| compound | case | functional | remark | length of the breaking C-H bond in the transition state [Å] | ν‡ (magnitude of the imaginary frequency, fixed slab) [cm⁻¹] | net atomic Bader charges summed over the adsorbate in the transition state [e] | change in forward activation energy on including zero-point energy [eV] |
|---|---|---|---|---|---|---|---|
| the reaction HCOOH* → COOH* + H* on Mo(321) precovered with 6.3 Br per nm² | 1.11 nm² cell | rev-vdW-DF2 | - | 1.28 | 50 | -0.75 | -0.06 |
| the reaction Rh(EtCp)(chd)* → Rh(cyclo[CH2CHCHCHCHCH])(EtCp)* + H* on Rh(211) precovered with 7.3 CO per nm² | 1.78 nm² cell, chd: 1,3-cyclohexadiene | rev-vdW-DF2 | the barrier may be far too high, as the path may not begin at the reactant's lowest pose; the barrier may be too low, as DFT didn't follow the whole path | 1.56 | 873 | 0.74 | -0.22 |
| elementary step cyclo[CH<sub>2</sub>CH<sub>2</sub>CH<sub>2</sub>CH<sub>2</sub>CH<sub>2</sub>]* → cyclo[CH<sub>2</sub>CH<sub>2</sub>CH<sub>2</sub>CH<sub>2</sub>CH]* + H* on the Co/Si-terminated CoSi<sub>2</sub>(110) surface | - | rev-vdW-DF2 | - | 1.76 | 714 | -0.24 | -0.12 |
| cleavage of CH<sub>3</sub>NH* into CH<sub>2</sub>NH* and H* on the Al/Cu-terminated (101) surface of θ-phase CuAl<sub>2</sub> | - | rev-vdW-DF2 | - | 1.75 | 671 | -0.79 | -0.19 |